We ran HISS on Lu2RuAgC in P4/mmm (on the lattice of La2RuAgC) and found that its density of states within about 0.2 eV of the Fermi level is 0.421 states/eV per atom.
We ran DFT-PBEsol on tetragonal Zr$_{2}$As (zirconium arsenide) in I4/mmm, tetragonal and found that its density of states within about 0.2 eV of the Fermi level is 0.599 states/eV per atom, its shear modulus (Hill average) is 54.12 GPa, its Young's modulus (Hill average) is 143.2 GPa, its elastic constant C11 is 181.2 GPa, its elastic constant C12 is 135.4 GPa and its elastic constant C13 is 80.73 GPa.
When monoclinic Cl5 Cr1 Li2 O1 in Cm, monoclinic is calculated with SCAN, the largest spin moment on one atom is 1.141 μB.
We ran PET-OMat-S (machine-learned potential) on orthorhombic Y$_{3}$HfN$_{4}$ (yttrium hafnium nitride) in Cmmm, orthorhombic and found that its formation energy is -1.83 eV/atom.
When rhombohedral Ir-Co compound Ir$_{4}$Co in R-3m, rhombohedral is calculated with DFT-r2SCAN, the lattice constant a is 2.696 Å, the lattice constant c is 32.55 Å, the density is 20.13 g/cm³ and the mean distance to the nearest neighbour is 2.632 Å.
When Ta3Hg in Pm-3n is calculated with r2SCAN-L, the volume is 18.6 Å³/atom.
We ran r2SCAN+D3(BJ)-ATM on triclinic Mg6 O3 S1 Se2 in P1, triclinic (under 6 GPa) and found that its theoretical smallest direct gap is 3.639 eV.
We ran DFT-PBEsol on orthorhombic NbTiSi$_{2}$ (niobium titanium silicide) in Amm2, orthorhombic and found that its bulk modulus is 177 GPa.
We ran r2SCAN+D4 on AuS2Br in C2221 and found that its lowest optical phonon at the zone centre (negative if imaginary) is 34.36 cm⁻¹.
When Ba2RuZnO6 in Fm-3m is calculated with DFT-r2SCAN (remark: not the ground state), the density of states within about 0.2 eV of the Fermi level is 0.500 states/eV per atom, the spin polarisation near the Fermi level is 100 % and the largest spin moment on one atom is 1.189 μB.
We ran DFT-r2SCAN on orthorhombic WAlS$_{4}$ (tungsten aluminum sulfide) in Cmmm, orthorhombic (+3.6% shear, axes [100] and [001]) and found that its lowest optical phonon at the zone centre (negative if imaginary) is -157.2 cm⁻¹.
When tetragonal Ba-Mg-Cu-Ag compound Ba$_{4}$Mg$_{4}$CuAg$_{3}$ in I4mm, tetragonal is calculated with HSE12s, the volume is 32.8 Å³/atom.
We ran PBEsol+D4 on hexagonal Cl2 I1 Li1 in P6$_{3}$/mmc, hexagonal and found that its volume is 25.6 Å³/atom.
When tetragonal Ba2 Br1 Sb1 in P4/mmm, tetragonal (in the Sr$_{2}$SbBr lattice) is calculated with DFT-r2SCAN (remark: without LO-TO splitting), the highest zone-center phonon is 155 cm-1.
We ran DFT-PBEsol on CeC2 in I4/mmm and found that its density is 6.348 g/cm³, its mean distance to the nearest neighbour is 1.698 Å, its lattice constant a is 3.706 Å, its lattice constant c is 6.252 Å and its mean distance from the Ce site to its 10 nearest neighbours is 2.655 Å. Experiment gives it a density of 5.56 g/cm³ (X-ray density) and a = 3.89, c = 6.49 Å (C11).
When tetragonal Cd2 S4 Si1 in I-42m, tetragonal (uniaxial strain ε = +1% along [100]) is calculated with DFT-r2SCAN, the volume is 24.8 Å³/atom.